the reactant complex of the gas-phase reaction Al(CH3)3 + Si(OH)(OSiH3)3 → Al(CH3)2(OH) + Si(CH3)(OSiH3)3, singlet; second reactant: a molecular model of a lone silanol; surface modeled: silica; PW6B95-D3(BJ)//ωB97X-D3(BJ) (remark: not checked against measurements); enthalpy at 298 K relative to the separated reactants -77.4 kJ/mol
SiGe (F-43m) with P on 3.12% of the Ge sites (7.3×10²⁰ cm⁻³), ordered alloy, periodic array of neutral dopants, at the undoped r2SCAN lattice, no spin-orbit coupling; DFT (r2SCAN) (remark: not checked against measurements); band velocity relative to the undoped band's (corrected for the array's band folding, at the Fermi surface) 0.95; spectral weight kept by the unfolded band (at the Fermi surface) 88 %; share of the band on P (at the Fermi surface) 5.5 %; share of the band on the replaced atom before doping (at the Fermi surface) 1.6 %
amorphous Si3N4 with 4.3 NH2 and 4.3 NH per nm², (1-ethyl-1,4-cyclohexadiene)(ethylbenzene)ruthenium adsorbed on a full inhibitor layer of acetic acid (bound by AcOH + NH2* → C2H3O2* + NH3; 4.3 per nm²), 1.16 nm² cell, gas at 10 Pa; transition-state theory on rev-vdW-DF2//r2SCAN+rVV10 (remark: not checked against measurements; crowded by its periodic images; one patch of a glass that a learned potential made; the slab has a lower form; with estimated vibrations); log10 of the equilibrium fractional coverage by the intact molecule, ignoring reactions (250 °C) -8.0
N₂/TiSi(210) (Si termination, lattice parameters b < c < a); detailed balance with unit sticking on rev-vdW-DF2 (remark: this method missed its lab check on binding energies); log10 of the desorption rate constant in s⁻¹ (200 °C) 8.3; log10 of the desorption rate constant in s⁻¹ (300 °C) 9.4; log10 of the desorption rate constant in s⁻¹ (400 °C) 10.2
gas-phase reaction MgCp(NEt2) → MgCp + NEt2; a collision-limit estimate on ωB97M-V//PBE0-D3(BJ) (remark: not checked against measurements); log10 of an upper bound on the high-pressure rate constant in s⁻¹ (200 °C) -14.9; log10 of an upper bound on the high-pressure rate constant in s⁻¹ (300 °C) -9.0; log10 of an upper bound on the high-pressure rate constant in s⁻¹ (400 °C) -4.9
P42/nmc tetragonal HfO₂, Gd on 6.25% of cation sites, compensating O vacancies on 1.56% of O sites, in-plane lattice fixed to the polar phase's (111) plane at -1% biaxial strain, most stable orientation of this phase, one Hf₃₀Gd₂O₆₃ special quasirandom structure; DFT-LDA (remark: not checked against measurements; the tetragonal cell is distorted, and is tetragonal only on average); mean optical permittivity 5.12
antipolar orthorhombic (Pbca) ZrO2 with Ti on 25% of the cation sites, stress-free, one quasi-random Zr24Ti8O64 cell; HSE06 on r2SCAN+rVV10 geometries (remark: not checked against measurements); highest filled level relative to the polar Pca21 phase's (aligned at the anions) 0.02 eV; lowest empty level relative to the polar Pca21 phase's (aligned at the anions) -0.32 eV
Y/W co-doped tetragonal Hf₀.₅Zr₀.₅O₂ (P42/nmc) with 12.5% Y and 6.25% W on the cation sites, fully relaxed, single Hf₁₃Zr₁₃Y₄W₂O₆₄ SQS; r2SCAN+rVV10 (remark: the tetragonal cell is distorted, and is tetragonal only on average); volume per cation site 34.26 Å³